Calculated properties

Within transition-state theory on r2SCAN+rVV10, the reaction O-H* + HfCl4 → O-HfCl3* + HCl at a full inhibitor layer of butyl(dimethylamino)dimethylsilane (bound by SiMe2(nBu)(NMe2) + H* → SiC6H15* + C2H7N; 2.1 per nm²) on amorphous SiO2 with 4.1 OH per nm² (1.45 nm² cell, gas at 10 Pa) (remark: not checked against measurements; an unconfirmed saddle; one patch of a glass that a learned potential made; the slab has a lower form; with estimated vibrations) is found to have an Arrhenius activation energy of the reaction from the adsorbed state at 250 °C of 0.85 eV, a log10 of the frequency factor for reaction of the adsorbed molecule in s⁻¹ at 250 °C of 13.1, a log10(k/s⁻¹) from the adsorbed state at 250 °C of 4.9, a common logarithm of the rate coefficient for the reverse process (per second) at 250 °C of 11.8 and a base-10 logarithm of the reactive sticking coefficient, 250 °C of -4.7.